Computed values

LC-ωPBE-D3(BJ)/SMD//B3LYP-D4 predicts that the aqueous cleavage of the Si-N bond of SiF3-N(SiH3)2 (a cluster model of silicon nitride) by HO2⁻ (keeping its O-O bond) (3 added explicit waters, c(etchant) = 1 mol/L, along the associative path) (remark: this method missed its lab check) has a reactant-complex free energy at 25 °C, referenced to the free reactants of 24.1 kJ/mol, a relative free energy ΔG of the adduct IM1 at 25 °C (separated reactants taken as zero) of -57.6 kJ/mol, a free energy of the second transition state (formation of the Si–O bond) relative to the isolated reactants at 25 °C of -24.6 kJ/mol, a free energy of intermediate 2 (an adduct) with respect to the isolated reactants at 25 °C of -31.8 kJ/mol, a TS3 Gibbs energy vs. free reactants (4 H transfers, 25 °C) of -0.1 kJ/mol and a Gibbs free energy of the third intermediate (adduct) relative to the separated reactants at 25 °C of -50.9 kJ/mol. RPBE at r2SCAN's lattice gives the complex formed by a Si-on-N antisite defect and substitutional Al on the Si site ($\mathrm{Si_{N}}$–$\mathrm{Al_{Si}}$) in beta-Si$_{3}$N$_{4}$ (space group P6$_{3}$/m) (charge +2, C1 symmetry, local vibrational mode: the highest of 3, mostly of atoms other than the defect's Al, in a phonon gap) (remark: its lab check passed, but had no case like this) a wave number within the harmonic approximation of 807 1/cm.